orthorhombic DyPdGe [No. 44] was studied in r2SCAN meta-GGA, where its electronic density of states at the Fermi level N(E$_{F}$) equals 0.36 per eV per atom.
Within r2SCAN meta-GGA, CoNiZn4 [Cmmm] is found to have an electronic density of states at the Fermi level N(E$_{F}$) of 0.42 per eV per atom.